{"compound": "Mo3ReS5Se3", "space_group": "P3m1", "method": "rev-vdW-DF2", "ΔHf [eV/atom]": -0.76}
{"compound": "V2C", "space_group": "Fd-3m, no. 227", "method": "GFN1-xTB (tight binding)", "remark": "doubtful: the cell is unstable against strain in DFT", "bulk modulus B0 [GPa]": 126}
{"compound": "YMo4N5", "space_group": "P4/mmm, no. 123", "method": "PET-OMAD-S (machine-learned potential)", "ΔHf [eV/atom]": -0.20}
{"compound": "Sn2NbTiO6", "space_group": "I4mm, no. 107", "system": "+3% biaxial strain in the (001) plane", "method": "LAK", "theoretical bandgap energy [eV]": 0.00}